Simulation summary

Q: What does DFT-r2SCAN give for ScNiCr2O6 (R3) (remark: not the ground state)?
A: The net magnetic moment μ is 0.70 Bohr magnetons per atom.

Q: What does r2SCAN-L give for MnNi6Ga (P-6m2)?
A: The net magnetic moment μ is 0.77 Bohr magnetons per atom.